First-principles data

With DFT-PBE, we obtain for a (001)-oriented Al<sub>2</sub>Ni surface [Immm] (8.0 Å thick layer) a mean nearest-neighbour (NN) spacing of 2.570 Å, a film thickness (nucleus to nucleus) of 6.749 Å and a shortest interatomic distance of 2.552 Å. Calculations on a (11-20)-oriented rhombohedral Sb surface [R-3m] (8.7 Å thick layer) with DFT-PBE yield a mean nearest-neighbour (NN) spacing of 2.892 Å, a film thickness (nucleus to nucleus) of 6.344 Å and a shortest interatomic distance of 2.870 Å. With rev-vdW-DF2, we obtain for an atomically thin sheet of Sn2AsBr [Pmn21] (1 layer) a mean nearest-neighbour (NN) spacing of 2.773 Å, a height difference Δz between the highest and lowest atoms of 9.253 Å, a lattice parameter a of 4.170 Å and a lattice parameter b of 4.899 Å. Calculations on the (010) surface of Ga3AlAs4 [Cm] (8.2 Å film) with DFT-PBE yield a mean nearest-neighbour (NN) spacing of 2.474 Å, a film thickness (nucleus to nucleus) of 6.640 Å and a shortest interatomic distance of 2.450 Å.